Simulation summary

melt-quenched amorphous InGaZnO₄ (quench rate 3 K/ps), Zn atom (bonded to 4 O; 3.76 Å from the defect) at an O vacancy holding one H (charge +1; as H on metal; the missing O was bonded to 1 In, 1 Ga and 2 Zn; nearest metals Ga at 1.9 Å, Zn at 2.1 Å, Zn at 2.5 Å, In at 2.6 Å and Ga at 3.5 Å) | HSE06 on r2SCAN geometries (remark: such values missed their lab check; a learned potential made the glass) | zinc-67 quadrupolar coupling C_Q 27.7 MHz